Calculated properties

HSE06 hybrid DFT run on Ta4Nb7AsO28F4 in Cmm2 finished: computed band gap with SOC = 3.17 eV, crystallographic density D_x = 6.28 g/cc, E_hull (compound itself excluded from the hull) = 93 meV/atom
r²SCAN+rVV10 run on ZrBi in Cmcm finished: enthalpy of formation = -0.51 eV atom⁻¹
r2SCAN meta-GGA run on Ti3Ta2C4 in P-3m1 finished: mean atomic volume = 11.4 Å³ per atom
r2SCAN meta-GGA run on tetragonal lead(II) tungstate(123) surface finished: surface energy = 0.35 J m⁻²
r2SCAN meta-GGA run on Pd3Te4 in P-3m1 finished: mean atomic volume = 23.1 Å³ per atom
HSE06 hybrid DFT run on NaAlP2S6 in Fdd2 finished: computed electronic band gap = 3.71 eV
RPBE run on CsCl-type ScZn(110) surface (remark: on (110), next to Sc and Zn, at a higher saddle than the lowest, with the bond at 1.98 Å) finished: E_TS for N2 dissociation in RPBE = 0.161 eV
r²SCANh run on MgTeO4 in P2/c finished: total magnetic moment per atom = 0.00 Bohr magnetons per atom